{"compound": "bare W(110)", "system": "full inhibitor layer of 3-hexyne (bound by hexyne → C6H9* + ½ H2), 1.48 nm² cell, 3.4 molecules per nm²", "method": "r²SCAN+rVV10", "widest opening diameter with the most weakly bound molecule removed [Å]": 3.5, "projected vdW area of the molecules per unit surface area, overlaps counted once": 0.96, "widest opening diameter [Å]": 1.0, "mean top-atom height of the adsorbed molecules above the surface [Å]": 4.8}